Computed values

* Ti$_4$BN$_2$ (space group C2/m, no. 12): DFT (r2SCAN) net magnetic moment 0.00 μB/atom
* Ti$_2$AsTe$_2$ (space group R$\bar{3}$m, no. 166), compare: mixture: LDA against the same mixture relaxed again energy in LDA above the mixture of its competing phases -10 meV per atom
* Au$_8$Ag$_7$BaF$_{32}$ (space group I422, no. 97): PBE0 largest atomic moment 0.07 μB, magnetisation 0.02 T
* Rb2SiAs2 (space group Ibam): hybrid DFT (HSE06) formation energy -0.51 eV/atom
* Mg4VO5 (space group I4/m), (001) surface, on: cation: r2SCAN+U adsorption energy of O on a metal or metalloid ion -0.92 eV
* Fe$_6$MgGe$_6$ (space group P6/mmm, no. 191): DFT (r2SCAN) density 7.34 g/cm³, energy above competing phases 25 meV/atom, cohesive energy 4.14 eV/atom, states at Fermi level 0.25 per eV per atom; vs experiment: density = 7.3 g/cm³
* ilmenite-type MgSnO3 (space group R-3), Pd on Sn's site: r2SCAN, against HSE06's band edges defect's donor level, below the conduction-band bottom 3.61 eV, defect's acceptor level, above the valence-band top 3.67 eV, defect's deepest level, from the nearer band edge 0.90 eV
* Bi$_5$CsTe$_8$ (space group C2/m, no. 12): r2SCAN+rVV10 shear modulus 12 GPa, Young's modulus 31 GPa
* Mn$_2$LaSi$_2$(001) (space group I4/mmm, no. 139): the study of adsorption in BEEF-vdW (on RPBE's structures) spread of the adsorption energy of O over BEEF-vdW's ensemble 0.33 eV, spread of the adsorption energy of N over BEEF-vdW's ensemble 0.31 eV, spread of the adsorption energy of N less that of O over BEEF-vdW's ensemble 0.22 eV
* ErPdGa (space group Pnma), interstitial H: DFT (r2SCAN) (remark: 4f moments left out) binding energy of one added H atom 0.14 eV, volume that one added H atom takes up 2.3 Å³, change of the cell's net moment with one H atom added 0.00 μB
* TlPt$_6$KB$_2$ (space group P6/mmm, no. 191): r2SCAN+rVV10 density 15.25 g/cm³, energy above competing phases 119 meV/atom, cohesive energy 5.45 eV/atom, states at Fermi level 0.34 per eV per atom
* Sc$_4$Nb$_3$SbP$_8$O$_{48}$S$_4$ (space group P1, no. 1): r2SCANh net magnetic moment 0.00 μB/atom
* pyrite-type RhTe$_2$(201): DFT (r2SCAN) work function 4.75 eV
* La2SiO4Se (space group Pbcm): DD-r2SCANH with spin-orbit coupling calculated band gap 4.44 eV
* Rb2BaTa2O7 (space group I4/mmm): DFT-LDA net magnetic moment 0.00 μB/atom
* LiNiSb (space group F-43m): DFT (r2SCAN) calculated band gap 0.00 eV